Q: What does r2SCAN+rVV10 give for In3S4 in Fd-3m?
A: The bulk modulus is 65 GPa.

Task: estimate the r2SCAN+rVV10 result for Sr3NiO4 in Pmmm, no. 47.
Answer: total magnetic moment per atom 0.0 μ_B/atom

Task: estimate the r2SCAN result for LiIr3O8 in C2/m, no. 12.
Answer: calculated band gap 0.0 eV

Task: estimate the r2SCAN+rVV10 result for 1T-RhTe2 in P-3m1, no. 164.
Answer: total magnetic moment per atom 0.0 μ_B/atom